DFT results

1. Li₂B₃O₄F₃ (space group P2₁2₁2₁): r2SCAN meta-GGA bulk modulus divided by modulus of rigidity 1.78, longitudinal wave speed cL 5.30 km s⁻¹, S-wave velocity VS 3.00 km s⁻¹, Debye sound velocity vD 3.34 km s⁻¹, characteristic Debye temperature Θ 449 K, minimum lattice thermal conductivity κ_min 1.3 W/(m·K)